Simulation summary

a mean-field microkinetic model on r2SCAN+rVV10//rev-vdW-DF2 (worse than guessing on published processes) run on thermal ALD of PtSi on Si-terminated PtSi(011) (b < a < c setting) using sequential PtCl2(CO)2, SiCl4 and H2 pulses, doses: 10 Pa for 2 s then 100 Pa for 10 s then 100 Pa for 10 s, with 5 s purges (remark: this model missed its lab check; growth from the precursor alone may be false; the model has no sink for the precursor's carbon, so any that stays limits growth; some by-products' volatility is assumed; saturation is unsure, as dense layers rebuild the surface; self-limited growth, off the film's composition; not yet steady) finished: net Pt growth per cycle (400 °C) = 0.27 atoms/nm², net Si growth per cycle (400 °C) = 0.034 atoms/nm²